Computed values

Calculations on the band of the antisymmetric deformation of CH3 bonded to N (mixed with the antisymmetric deformation of CH3 bonded to C; 6 modes per cell) at the reacting site after the step N-H* + Hf(NEtMe)4 → N-Hf(NEtMe)3* + HNEtMe on α-cristobalite SiO2(101) with 4.9 NH2 per nm² (1.6 nm² cell) with r2SCAN+rVV10 (remark: not checked against measurements; one of several forms of this termination; the product may have lower forms) yield an infrared band strength per cell for out-of-plane polarisation of 6.7 km/mol.
Calculations on the band of the twist of SiH2 bonded to two Ge (one mode per cell) at the reacting site after the step SiH2(g) → SiH2* (at neighbouring atoms of two dimers in one row (bare Ge and bare Ge)) on (2×1) reconstruction of clean Si(001) (supercell cross-section 2.4 nm²) with r2SCAN+rVV10 (remark: not checked against measurements; this method's intensities are noisy on Si and Ge, and weak ones by twofold or more; the product may have lower forms) yield an infrared band strength per cell for out-of-plane polarisation of 0.2 km/mol.